crystal & symmetry & measured & method & E$_{g}$ (r2SCAN, no SOC) [eV] \\
\hline
C$_{13}$H$_{10}$Cl$_{2}$N$_{2}$O & #15 & - & DFT-r2SCAN & 3.57 \\
As$_{2}$S$_{3}$ & #62 & As2S3 (amorphous): optical gap = 2.3 eV (absorption edge, glass) & DFT-r2SCAN & 1.31 \\